| crystal | space group | functional | result |
|---|---|---|---|
| tetragonal BiCdBaCl | P4/nmm | GGA-PBEsol | mass per unit volume 6.865 g/cm3; mean nearest-neighbour distance 3.046 Å; lattice parameter a 4.824 Å; lattice parameter c 10.27 Å; mean distance d_avg of the 4 nearest atoms from the Cl site 3.068 Å |
| rhombohedral Pb5In2 | R-3m | GGA-PBEsol | mass per unit volume 10.37 g/cm3; mean nearest-neighbour distance 3.292 Å; lattice parameter a 5.485 Å; lattice parameter c 23.33 Å; average Pb-site bond length (first coordination sphere) 3.440 Å |
| NbRu2Ag | P4/mmm | r²SCAN | mass per unit volume 11.03 g/cm3; mean nearest-neighbour distance 2.742 Å; lattice parameter a 4.051 Å; lattice parameter c 3.695 Å; mean distance d_avg of the 12 nearest atoms from the Ag site 2.783 Å |
| monoclinic Mg3Zn3Se2Te4 | Cm | GGA-PBEsol | mass per unit volume 4.570 g/cm3; mean nearest-neighbour distance 2.572 Å; lattice parameter a 16.21 Å; cell length b 4.287 Å; lattice parameter c 10.17 Å; β (conventional cell) 105.6 degrees |